formula	space group	system	method	remark	result
galena (PbS)	Fm3̄m	I(S), μi = μi(pure element) for every species	r2SCAN+rVV10 with HSE06 band edges	not checked against measurements	defect formation enthalpy with the Fermi energy at midgap 0.63 eV; thermodynamically stable charge state at EF = E_VBM + Eg/2 1 e
InGaZnO₄ in the amorphous state	-	Zn atom (with a share of the trapped electrons; neighbours O at 1.94, 2.02 and 2.11 Å; nearest metal Ga at 2.58 Å; 1.56 Å from the defect) at an O vacancy with one H 2.3 Å away (charge -1; as H on metal; the missing O was bonded to 1 In and 2 Ga; the metals nearest to the vacant site are Ga at 1.5 Å, Zn at 1.6 Å, Zn at 2.3 Å, Ga at 2.5 Å and Ga at 3.0 Å)	r²SCAN	a learned potential made the glass; metals trap two of the electrons, and in HSE06 such forms are almost never as stable as charge +1	change in s-orbital occupation in the atomic sphere relative to the same atom in the defect-free structure 0.08
B_Si–H complex near the SiO₂/Si(001) interface (model 2)	-	at a depth of 8.0 Å in the Si from interface 1	r²SCAN	one site in one model; shallow levels aren't counted	stable defect charge state q from VBM to CBM of Si 0.00 e
non-crystalline In–Ga–Zn oxide with [In]:[Ga]:[Zn] = 1:4:1	-	O atom (bonded to 3 Ga; 2.72 Å from the defect) at interstitial H (charge -1; as a hydroxyl; nearest metals Ga at 2.4 Å, Ga at 2.5 Å, Ga at 2.6 Å, Ga at 3.0 Å and In at 3.1 Å)	r²SCAN	not checked against measurements; a learned potential made the glass; metals trap two of the electrons, and in HSE06 such forms are almost never as stable as charge +1; without the cell's charged background, about 0.2 eV higher per unit of positive charge; with the core hole its sign may differ	initial-state contribution to the O 1s binding energy shift from the average over O atoms in the defect-free film 0.13 eV; initial-state O 1s core-level binding energy shift relative to the same atom in the defect-free structure 0.47 eV
wurtzite AlN	P63mc	Os on Al's site, charge +3, spin 1, about C3v symmetry, nucleus: Al with 4 N at 1.85 to 2.00 Å, 3.21 Å from the atom with the most spin, mean of 6 alike	PBEsol on HSE06 geometries	the isotropic part lacks core polarization	isotropic hyperfine parameter a for ²⁷Al 7.15 MHz; axial part b of the aluminum-27 hyperfine interaction (A∥ = A_iso + 2b) 1.43 MHz
amorphous Ga-Zn mixed oxide with a molar Ga-to-Zn ratio of 1:5	-	Zn atom (bonded to 4 O; to 3 O without the defect; 2.50 Å from the defect) at interstitial H (charge -1; as a hydroxyl; nearest metals Zn at 2.5 Å, Zn at 2.5 Å, Zn at 2.6 Å, Zn at 2.6 Å and Zn at 2.9 Å)	LAK on r2SCAN geometries	such values missed their lab check; a learned potential made the glass; it may ionize in a larger cell; metals trap two of the electrons, and in HSE06 such forms are almost never as stable as charge +1; includes a lasting rearrangement of the glass	C_Q (e²qQ/h) of ⁶⁷Zn 19.8 MHz
non-crystalline HfO₂ layer over a non-crystalline InGaZn₄O₇ underlayer	-	Hf atom (bonded to 5 O at 1.96 to 2.32 Å and 1 N at 2.31 Å; bonded to the added N; 0.5 Å into the amorphous HfO2 from the interface) at an O vacancy with added N (charge +2; spin moment 1 μB; 0.6 Å into the amorphous HfO2 from the interface) in a stack	PBEsol ΔSCF on HSE06 geometries	atoms' shifts narrowly missed their lab check; one small model of the interface; the mean of any spin-split line; includes a wider rearrangement of the stack; the frozen core made Hf's shifts 21% too large in test molecules	Hf 4f core-electron binding energy shift (ΔCEBE), zeroed at the interior average of the amorphous HfO₂ film without the defect -0.14 eV
H at the Σ7 (321)[-111] symmetric tilt grain boundary in fcc Ir	-	1.21 solute atoms per nm²	GGA-PBEsol	the same calculation in r2SCAN missed its lab check	strongest-binding-site segregation energy, relative to the most stable site in bulk Ir (negative if bound) -0.71 eV
alpha-quartz SiO2	P3221	F on O's site next to interstitial H, net spin 1 μB at charge +1 and 0 μB at charge 0	DD-r2SCAN	one charge is never the lowest (negative U); such values missed their lab check	photon energy of vertical emission on electron capture at charge +1, if radiative 3.21 eV; Franck-Condon photoionization energy for electron release from charge 0 10.13 eV; vertical optical emission energy, defect to valence band, charge 0 before capture 0.45 eV; vertical photoionization energy for hole emission from charge state +1 7.37 eV
Co	P6₃/mmc	shear plane (101̄0), shear direction [0001], remaining stresses zero	GGA-PBEsol	-	min. Co-Co distance at max. stress (neighbors defined at zero strain) 2.36 Å; longest Co–Co bond length at peak stress (bonds as defined in the unstrained crystal) 2.62 Å
polar Pca2_1 ZrO₂(001) slab between the (111) faces of two gold electrodes shorted together	-	8 cation planes thick, fcc Au strained to fit the film, abrupt single-domain model, polarization counted from cubic fluorite, at the interface that the polarization points away from	r2SCAN+rVV10	not checked against measurements; an electrode reconstructed; the film reconstructed here	interface distance d from the film's terminal cations to the electrode's first atomic layer 3.28 Å; out-of-plane buckling of the electrode's atomic layer adjacent to the film 0.32 Å; electrode Bader charge (half nearest the interface) 1.79 e/nm²; average Bader charge per O atom in the film's outermost O layer -1.21 e; maximum O–cation rumpling at the film's termination (positive for O outward) 1.23 Å
the reaction [Al(N(CH3)2)3]2(g) + 1/2 [RhCl(CO)2]2(g) → RhAl(s) + Al(N(CH3)2)2Cl(g) + 4 CH3NCH2(g) + 2 CO(g) + 2 H2(g)	-	-	optB88-vdW//rev-vdW-DF2	this method missed its lab check, putting depositions too far uphill	electronic energy of reaction 6.37 eV; reaction free energy at 200 °C with each gas at 1 bar -0.09 eV; reaction free energy at 300 °C with each gas at 1 bar -1.26 eV; reaction free energy at 400 °C with each gas at 1 bar -2.41 eV
hydroxylated monoclinic ZrO2(-111), with 4.5 bridging OH per nm²	-	surface Zr atom (bonded to 6 O, and to O of the adsorbate; 1.7 Å below the adsorbate-free surface's top heavy atom) beside intact adsorbed acetone, coverage 0.75 per nm²	r2SCAN+rVV10	a bond of the surface opens	d_min(Zr–O) 2.08 Å; max. Zr-O bond distance 2.33 Å; Zr–O bond length to the adsorbate 2.03 Å
reaction Al(hfac)I* → AlI* + hfac* on Al/Cu-terminated η2-CuAl(001) (axes b < c < a)	-	hfac: hexafluoroacetylacetonate	optB88-vdW//rev-vdW-DF2	this method puts whole depositions too far uphill	surface reaction energy ΔE, each adsorbate in its own cell 0.83 eV
zinc-blende InP	F-43m	Sn on In's site next to a vacancy of In, in its lowest form at each charge	DD-r2SCAN	-	relaxation volume of the defect with charge -1, electron chemical potential at the VBM -16.1 Å3; relaxation volume (charge state -1, electron reservoir at the CBM) -30.2 Å3; lowest (most negative or least positive) strain derivative of the formation energy among defect orientations, (001) biaxial tension, charge state -1, Fermi level at the valence band maximum 47 meV/%; maximum dE_f/dε over defect orientations for biaxial tensile strain in the (001) plane, q = -1, EF at the VBM 74 meV/%; dE_f/dε for uniaxial stress ∥ [110] (ε > 0 in tension, q = -1, EF = E_VBM, min. over orientations) 18 meV/%; maximum strain derivative of the defect formation energy over orientations, uniaxial tension along [110], charge state -1, Fermi level at the VBM 51 meV/%
Mo	Im-3m	solute Sb on the (110) surface, unreconstructed, with the step along [1-11], on the vicinal (5 4 -1) surface with terraces 11.5 Å wide, one Sb per 8.1 Å of step, relative to Sb in place of a top-layer Mo atom in the terrace's middle	RPBE on rescaled PBEsol geometries	not checked against measurements	site energy for substitution of a step-edge Mo atom -0.49 eV; E_site (solute adatom attached to the step, μ_Mo = E_bulk per atom) -0.39 eV; energy of the terrace adatom site, with the extra Mo atom at its bulk chemical potential 0.11 eV
iPr-dad adsorbed on Ni/Si-terminated NiSi(010) (axes b < a < c)	-	iPr-dad: 1,4-diisopropyl-1,4-diazabutadiene	detailed balance with unit sticking on RPBE//rev-vdW-DF2	the same calculation in rev-vdW-DF2 missed its lab check on binding energies; may include a sideways shift of the top layer, which this method favours	log10 of the thermal desorption rate constant k_des in s⁻¹ at 200 °C 7.2; log10 of the thermal desorption rate constant k_des in s⁻¹ at 300 °C 9.4; log10 of the thermal desorption rate constant k_des in s⁻¹ at 400 °C 10.9
W	Im3̄m	W-site S impurity at the mixed dislocation (b = 1/2⟨111⟩, character angle 71°), b = 1/2⟨111⟩, ξ ∥ ⟨111⟩, (110) glide plane, defect repeated periodically every 8.2 Å along the line	RPBE on PBEsol geometries	the same calculation in r2SCAN missed its lab check	binding energy to the dislocation (positive = attractive) 2.07 eV
(100) surface of LiF	-	ligand transfer F* + Htfac → tfac* + HF (tfac = trifluoroacetylacetonate), which hands tfac to a top Li atom (originally bonded to 5 F), cell area 1.18 nm²	HSE06-D3(BJ)//r2SCAN+rVV10	not checked against measurements; includes a rearrangement after desorption; the ligand ends on another atom	desorption energy of the product molecule -0.28 eV
hexagonal La₂O₃	P3̄m1	Co(La), charge +3, spin 5/2, about Cs symmetry, nucleus: La with 7 O at 2.35 to 2.69 Å, 3.97 Å from the atom with the most spin, mean of 2 alike	DD-PBE0 on HSE06 geometries	hardly checked against measurements for such a metal; a lower, rearranged state exists; the isotropic part lacks core polarization	isotropic HFCC for lanthanum-139 3.30 MHz; lanthanum-139 axial hyperfine parameter b (with A∥ = a + 2b) 0.94 MHz
hydroxylated monoclinic HfO2(001), with 7.6 bridging OH per nm²	-	band of the O-H stretch of hydrogen-bonded OH bonded to two Hf (the higher in wavenumber of 2 such; one mode per cell) at the reacting site after the step O-H* + O-HfCl3* → (O)2HfCl2* + HCl (earlier: HfCl4 binds at O-H and loses Cl as HCl; one surface proton had also moved), 1.1 nm² cell	rev-vdW-DF2	the product may have lower forms	mean internuclear distance r of the bonds taking part in the stretch 0.999 Å
TiO₂ in the rutile structure with Ti partially replaced by Bi and Ta (1 and 1, respectively, in 16 formula units)	-	most stable configuration found, fully relaxed cell, C2 symmetry, parent rutile axes a ≤ b, monodomain response at 0 K and fixed strain	LDA	the same calculation in r2SCAN+rVV10 missed its lab check; the rutile cell can't hold a distortion that may lower it; functionals disagree on how polar it is; the cell is polar, so this may be a frozen ferroelectric's response; undoped rutile TiO2 comes out much too soft	large-signal permittivity along c over ±1 MV/cm 291; induced polarization ΔPc (E ∥ c, 1 MV/cm) 25.68 μC cm⁻²; ESD at 1 MV/cm along c 9.40 J/cm³
solid Bi(C15H39N4Si3) (C15H39N4Si3 has SMILES C[Si](C)(C)[N-]CCN(CC[N-][Si](C)(C)C)CC[N-][Si](C)(C)C)	-	2 formula units per primitive cell of the R3̄ molecular crystal	rev-vdW-DF2	this method missed its lab check on differences between like compounds	zero-point energy change on sublimation -3.8 kJ mol⁻¹
Ca,Nb-codoped polar orthorhombic ZrO₂ (Pca2₁) with 3.12% Ca and 6.25% Nb on the cation sites	-	σ = 0, single SQS configuration, Zr₂₉Nb₂CaO₆₄	r2SCAN+rVV10	-	average polar anion displacement relative to the fluorite structure 0.288 Å
Mn_Al at the Al-terminated θ-CuAl₂(001)/O-terminated α-quartz SiO₂(0001) coincidence interface	-	substitutional solute on the Al sublattice at 3.2 Å from the interfacial plane, 1.08 nm² per solute, 3:5 supercell matching, rotation 15°, in-plane strain in SiO₂ of 3.5% and -0.4%	r²SCAN	not checked against measurements; an idealized interface, with no sites tried inside the SiO2; the partner has distorted	segregation energy relative to a substitutional site in bulk CuAl₂ (negative = favorable segregation) -0.11 eV
pristine Pt(111)	-	band of the antisymmetric Pt-O stretch of O bonded to three Pt (2 modes per cell) at the reacting site after the step RuO4 → RuO3* + O*, simulation cell of 1.1 nm²	rev-vdW-DF2	the product may have lower forms	mean internuclear distance r of the bonds taking part in the stretch 2.049 Å
ZrSiO4	I41/amd	Sc on Si's site	DD-RSH-CAM	this charge state isn't settled	nearest-neighbor Sc-O distance (charge state +3) 1.89 Å; Sc displacement from the ideal lattice site, charge state +3 1.73 Å; nearest-neighbor Sc-O distance (charge state +2) 1.88 Å; Sc displacement from the ideal lattice site, charge state +2 1.42 Å; nearest-neighbor Sc-O distance (charge state -1) 1.89 Å; Sc displacement from the ideal lattice site, charge state -1 0.00 Å
aqueous conversion of [La(C2H7O7P2)(H2O)7]²⁺ (capped square antiprismatic, singlet, ligand bound by 2 phosphoryl O, protonated at alcohol O and phosphoryl O ×3) to [La(C2H7O7P2)(H2O)8]²⁺ (capped square antiprismatic, singlet, ligand bound by 1 phosphoryl O, protonated at alcohol O and phosphoryl O ×3)	-	balanced by liquid water; ligand, in any protonation state: 1-hydroxyethane-1,1-diphosphonate	ωB97M-V/SMD//B3LYP-D4 with no outer waters	not checked against measurements	ΔG°(25 °C) 21.8 kJ mol⁻¹
wet-etch acid hydrolysis of the Si-C bond of Si(OH)₃-C₆H₅ by H₃O⁺ in water (cluster model of a low-κ film as made or after plasma)	-	reactants plus 3 explicit H2O, etchant conc. 1 M, direct non-adduct route	ωB97M-V/C-PCM//B3LYP-D4	this method missed its lab check; probably too high, as the hydronium must stay beside the bond	effective activation Gibbs energy at 25 °C (maximum rise above the lowest preceding minimum, reactants included) 127.0 kJ mol⁻¹; log10 k (Eyring, per bond, k in s⁻¹, 25 °C, 1 M etchant) -9.5
a bilayer of PtSSe (Se-Pt-S from the bottom) on PtSe2 in AbC BcA stacking	-	sites lettered from the bottom, anions in capitals, strained to a common lattice	LDA	not checked against measurements	theoretical band-gap energy 0.74 eV
HfZrO4	Pc	La on Hf's site next to N on O's site, polar orthorhombic phase, Hf and Zr in alternate (001) planes, charge 0, on the O site with 2 Hf at 2.12 to 2.24 Å and 2 Zr at 2.15 to 2.26 Å	r²SCAN	such values missed their lab check	initial-state O 1s core-level binding energy shift relative to the pristine crystal for an atom 2.3 Å from the defect center 0.02 eV; initial-state O 1s core-level binding energy shift relative to the pristine crystal for an atom 2.4 Å from the defect center -0.19 eV; initial-state chemical shift of the oxygen 1s binding energy, referenced to the perfect host, for the atom with the 3rd highest value among 3 distinct kinds located 2.7 Å from the centre of the defect -0.18 eV; O 1s BE shift vs. defect-free bulk in the initial-state approximation (single atom 2.7 Å from the defect centre, 2nd highest in value of 3 environments at this distance) 0.27 eV; O 1s binding energy shift from the defect-free crystal in the initial-state approximation, for one atom 2.7 Å from the defect centre (highest value of 3 site types at this distance) 2.13 eV; initial-state O 1s core-level binding energy shift relative to the pristine crystal for an atom 3.0 Å from the defect center -0.30 eV
non-crystalline In–Ga–Zn oxide with [In]:[Ga]:[Zn] = 1:1:4	-	O atom (bonded to 2 Ga and 1 Zn; 2.69 Å from the defect) at an O vacancy (charge 0; the missing O was bonded to 2 Ga and 2 Zn; nearest metals Ga at 1.5 Å, Ga at 1.6 Å, Zn at 2.5 Å, Zn at 2.8 Å and Zn at 3.3 Å)	r²SCAN	not checked against measurements; a learned potential made the glass; includes a lasting rearrangement of the glass; with the core hole its sign may differ	initial-state contribution to the O 1s binding energy shift from the average over O atoms in the defect-free film 0.16 eV; initial-state O 1s core-level binding energy shift relative to the same atom in the defect-free structure -0.26 eV